Crystal & Case & Functional & Remark & Reaction energy from separated reactants to separated products [eV] & net energy change for adsorption plus surface reaction, starting from separated reactants and excluding product desorption [eV] & Energy cost of releasing the product molecule from the surface into the gas phase [eV] \\
\hline
low-cristobalite SiO$_2$(101) carrying 4.9 single (Q³) SiOH groups per 100 Å² & reaction O-ZrI3* + H2O → O-ZrI2(OH)* + HI (co-reactant's ligand exchange; following O-H* + ZrI4 → O-ZrI3* + HI; the grafted Zr is bonded to one O and one OH of the surface), 1.63 nm² cell & rev-vdW-DF2//r2SCAN+rVV10 & not checked against measurements & 0.12 & -0.37 & 0.49 \\